Calculations on Ti2Ir3Ga2 (R-3m, #166) with r2SCAN meta-GGA yield a mean net atomic charge of Ti from Bader analysis of 1.58 e, a mean net atomic charge of Ir from Bader analysis of -1.41 e and a mean net atomic charge of Ga from Bader analysis of 0.53 e.
With r2SCAN meta-GGA, we obtain for MoIrSi (Pnma, #62) a mean net atomic charge of Mo from Bader analysis of 0.81 e, a mean net atomic charge of Ir from Bader analysis of -1.72 e and a mean net atomic charge of Si from Bader analysis of 0.91 e.
Calculations on W2MoCoB3 (Cmcm, #63) with r2SCAN meta-GGA yield a mean net atomic charge of W from Bader analysis of 0.88 e, a mean net atomic charge of Mo from Bader analysis of 0.82 e, a mean net atomic charge of Co from Bader analysis of -0.27 e and a mean net atomic charge of B from Bader analysis of -0.77 e.
With r²SCAN+rVV10, we obtain for C18H15CrNO3 (P-1, #2) a mean net atomic charge of N from Bader analysis of -1.31 e, a mean net atomic charge of H from Bader analysis of 0.07 e, a mean net atomic charge of Cr from Bader analysis of 1.18 e, a mean net atomic charge of C from Bader analysis of 0.15 e and a mean net atomic charge of O from Bader analysis of -1.24 e.
With r2SCAN meta-GGA, we obtain for ErReB4 (Pbam, #55) a mean net atomic charge of Er from Bader analysis of 1.71 e, a mean net atomic charge of Re from Bader analysis of 0.34 e and a mean net atomic charge of B from Bader analysis of -0.51 e.
With r2SCAN meta-GGA, we obtain for YPd2ZnGa2 (P-3m1, #164) a mean net atomic charge of Y from Bader analysis of 1.72 e, a mean net atomic charge of Pd from Bader analysis of -0.89 e, a mean net atomic charge of Zn from Bader analysis of 0.34 e and a mean net atomic charge of Ga from Bader analysis of -0.14 e.
With r2SCAN meta-GGA, we obtain for Zr2RhIrBi2 (Pm, #6) a mean net atomic charge of Zr from Bader analysis of 1.65 e, a mean net atomic charge of Rh from Bader analysis of -1.32 e, a mean net atomic charge of Ir from Bader analysis of -1.67 e and a mean net atomic charge of Bi from Bader analysis of -0.15 e.
With r2SCAN meta-GGA, we obtain for SrCaGa3 (Cmcm, #63) a mean net atomic charge of Sr from Bader analysis of 1.37 e, a mean net atomic charge of Ca from Bader analysis of 1.37 e and a mean net atomic charge of Ga from Bader analysis of -0.91 e.
With r²SCAN+U, we obtain for Li3V(HPO4)(PO4)(OH) (C2/m) a mean net atomic charge of Li from Bader analysis of 0.92 e, a mean net atomic charge of V from Bader analysis of 2.02 e, a mean net atomic charge of H from Bader analysis of 0.64 e, a mean net atomic charge of P from Bader analysis of 3.88 e and a mean net atomic charge of O from Bader analysis of -1.54 e.
With r²SCAN+rVV10, we obtain for Tutton's salt (NH4)2Mg(SO4)2·6H2O a mean net atomic charge of N from Bader analysis of -1.20 e, a mean net atomic charge of H from Bader analysis of 0.59 e, a mean net atomic charge of Mg from Bader analysis of 1.78 e, a mean net atomic charge of S from Bader analysis of 4.07 e and a mean net atomic charge of O from Bader analysis of -1.38 e.
With r2SCAN meta-GGA, we obtain for Y12Cu6Bi (Im-3, #204) a mean net atomic charge of Y from Bader analysis of 1.22 e, a mean net atomic charge of Cu from Bader analysis of -1.94 e and a mean net atomic charge of Bi from Bader analysis of -2.11 e.
With r2SCAN meta-GGA, we obtain for AgMg5O6 (C2/m, #12) a mean net atomic charge of Ag from Bader analysis of 0.85 e, a mean net atomic charge of Mg from Bader analysis of 1.75 e and a mean net atomic charge of O from Bader analysis of -1.60 e.
With r²SCAN+rVV10, we obtain for HgIn4Te3 (P2/c, #13) a mean net atomic charge of Hg from Bader analysis of -0.39 e, a mean net atomic charge of In from Bader analysis of 0.62 e and a mean net atomic charge of Te from Bader analysis of -0.70 e.
With r²SCAN+rVV10, we obtain for Hf3NbSe8 (R-3m, #166) a mean net atomic charge of Hf from Bader analysis of 2.05 e, a mean net atomic charge of Nb from Bader analysis of 1.71 e and a mean net atomic charge of Se from Bader analysis of -0.98 e.
With r2SCAN meta-GGA, we obtain for TiTa2W3 (P4/mmm, #123) a mean net atomic charge of Ti from Bader analysis of 1.20 e, a mean net atomic charge of Ta from Bader analysis of 0.66 e and a mean net atomic charge of W from Bader analysis of -0.84 e.
With r²SCAN+rVV10, we obtain for C5H9N2O8Tb (C222_1, #20) a mean net atomic charge of N from Bader analysis of -1.34 e, a mean net atomic charge of H from Bader analysis of 0.28 e, a mean net atomic charge of Tb from Bader analysis of 2.34 e, a mean net atomic charge of C from Bader analysis of 1.64 e and a mean net atomic charge of O from Bader analysis of -1.29 e.
With r²SCAN+U, we obtain for LiFeBO3 (P1, #1) a mean net atomic charge of Li from Bader analysis of 0.90 e, a mean net atomic charge of Fe from Bader analysis of 1.47 e, a mean net atomic charge of B from Bader analysis of 2.41 e and a mean net atomic charge of O from Bader analysis of -1.59 e.
Calculations on Mn4Ni2GeSi (P-4m2, #115) with r2SCAN meta-GGA yield a mean net atomic charge of Mn from Bader analysis of 0.45 e, a mean net atomic charge of Ni from Bader analysis of -0.41 e, a mean net atomic charge of Ge from Bader analysis of -0.57 e and a mean net atomic charge of Si from Bader analysis of -0.42 e.
Calculations on LaCu4Ga (Cmmm) with r2SCAN meta-GGA yield a mean net atomic charge of La from Bader analysis of 1.46 e, a mean net atomic charge of Cu from Bader analysis of -0.31 e and a mean net atomic charge of Ga from Bader analysis of -0.20 e.
With r²SCAN+rVV10, we obtain for C15H12CuIN2O (P-1, #2) a mean net atomic charge of N from Bader analysis of -1.31 e, a mean net atomic charge of H from Bader analysis of 0.07 e, a mean net atomic charge of Cu from Bader analysis of 0.55 e, a mean net atomic charge of C from Bader analysis of 0.20 e, a mean net atomic charge of O from Bader analysis of -1.22 e and a mean net atomic charge of I from Bader analysis of -0.45 e.
Calculations on Hf3ZrC4 (Pm-3m, #221) with r2SCAN meta-GGA yield a mean net atomic charge of Hf from Bader analysis of 2.06 e, a mean net atomic charge of Zr from Bader analysis of 2.01 e and a mean net atomic charge of C from Bader analysis of -2.05 e.
Calculations on Cs5InCl6 (C2/m, #12) with r²SCAN+rVV10 yield a mean net atomic charge of Cs from Bader analysis of 0.85 e, a mean net atomic charge of In from Bader analysis of 0.78 e and a mean net atomic charge of Cl from Bader analysis of -0.84 e.
With r2SCAN meta-GGA, we obtain for La3AuZn3 (Imm2, #44) a mean net atomic charge of La from Bader analysis of 1.21 e, a mean net atomic charge of Au from Bader analysis of -1.33 e and a mean net atomic charge of Zn from Bader analysis of -0.76 e.
With r2SCAN meta-GGA, we obtain for Y5In3 (I4/mcm, #140) a mean net atomic charge of Y from Bader analysis of 1.35 e and a mean net atomic charge of In from Bader analysis of -2.25 e.